N12 gives the (110) surface of Y2PdGa [P4/mmm] (7.4 Å film) (remark: doubtful: it includes the strain energy of another functional's geometry) a surface energy of 1.27 J/m².